Simulation summary

| crystal | symmetry | case | theory | ionisation energy [eV] |
|---|---|---|---|---|
| MgZn3SeTe3 | Cm | (010) surface, 4.3 Å film | DFT-HSE06 | 6.32 |
| MgLa2HfO6 | - | (11-20) film, about 11 Å thick, with S for the outermost O | DFT-PBEsol | 6.98 |
| RbHS | P21/m | (010) surface, 10.1 Å film | r²SCAN+D3(BJ) | 4.86 |
| BrCl₂LiMg | P2₁/m | (100) facet, 12.5 Å slab | r²SCAN+rVV10 | 7.51 |
| GeAs2Te4 | R-3m | sheet, 2 layers | DFT-HSE06 | 4.87 |
| ordered In₀.₆Al₀.₄P | Cm | (010) facet, 6.1 Å slab | DFT-PBEsol | 5.45 |
| CaSe₄Y₂ | Imma | (110) facet, 5.8 Å slab | DFT (LDA) | 5.62 |
| FH₂K₃ | Immm | (100) facet, 9.7 Å slab | DFT (LDA) | 3.30 |